The Zn–Zn complex (Zn(Ga)–Zn(Ga)) in InGaZnO₄ (IGZO) (space group P2/m, no. 10) (Ga and Zn ordered in rows, charge -1, spin 1/2, about Cs symmetry, nucleus: In with 6 O at 2.16 to 2.21 Å, 3.28 Å from the atom with the most spin) was studied in DD-PBE0 on HSE06 geometries, where its ¹¹⁵In nuclear quadrupole coupling constant equals 148 MHz and its local spin population from Voronoi analysis equals -0.002 electrons.